When La6As2TeSe3 in C2/m is calculated with r²SCAN+rVV10, the color coordinate L* is 50, the CIELAB a* (+ red, − green) is -10, the b* value is -10 and the chroma C* is 14.
When Sr2Pd3AgIn4 in P-4m2 is calculated with r2SCAN, the color coordinate L* is 88, the CIELAB a* (+ red, − green) is -6, the b* value is 13 and the chroma C* is 14.
When Th4AmO10 in I4/mmm is calculated with r2SCAN, the color coordinate L* is 45, the CIELAB a* (+ red, − green) is -1, the b* value is 0.00 and the chroma C* is 1.
We ran r2SCAN on ReGa4 in Im-3m and found that its color coordinate L* is 67, its CIELAB a* (+ red, − green) is -7, its b* value is -10 and its chroma C* is 12.
We ran r²SCAN+rVV10 on Sr2LaSe3 in P-3m1 and found that its color coordinate L* is 37, its CIELAB a* (+ red, − green) is 21, its b* value is -8 and its chroma C* is 23.
We ran r2SCAN on Sr2MgTaO6 in Fm-3m and found that its color coordinate L* is 28, its CIELAB a* (+ red, − green) is -3, its b* value is -11 and its chroma C* is 11.
When SrLa2Zn in P4/mmm is calculated with r2SCAN, the color coordinate L* is 80, the CIELAB a* (+ red, − green) is 2, the b* value is -4 and the chroma C* is 4.
We ran r2SCAN on La2MgAlN in P4/mmm and found that its color coordinate L* is 76, its CIELAB a* (+ red, − green) is 0.00, its b* value is 1 and its chroma C* is 1.
When Y3Ga12Al in P4/mmm is calculated with r2SCAN, the color coordinate L* is 90, the CIELAB a* (+ red, − green) is 0.00, the b* value is 0.00 and the chroma C* is 0.00.
When Sr3Ag4Al2 in C2/m is calculated with r2SCAN, the color coordinate L* is 84, the CIELAB a* (+ red, − green) is -4, the b* value is 1 and the chroma C* is 4.
When PrGeSi in Imma is calculated with r2SCAN, the color coordinate L* is 81, the CIELAB a* (+ red, − green) is 1, the b* value is 4 and the chroma C* is 4.
We ran r2SCAN on Pd2Ag3Au4 in C2/m and found that its color coordinate L* is 81, its CIELAB a* (+ red, − green) is 1, its b* value is 6 and its chroma C* is 6.
When NiAuAl in I4mm is calculated with r2SCAN, the color coordinate L* is 78, the CIELAB a* (+ red, − green) is 7, the b* value is 15 and the chroma C* is 17.
We ran r2SCAN on Sr2AuIn in P4/mmm and found that its color coordinate L* is 76, its CIELAB a* (+ red, − green) is 5, its b* value is 3 and its chroma C* is 6.
When Ba2Pd7Al12 in P-6 is calculated with r2SCAN, the color coordinate L* is 77, the CIELAB a* (+ red, − green) is 4, the b* value is 4 and the chroma C* is 6.
We ran r2SCAN on LaPdGe in P-6m2 and found that its color coordinate L* is 68, its CIELAB a* (+ red, − green) is 6, its b* value is 1 and its chroma C* is 6.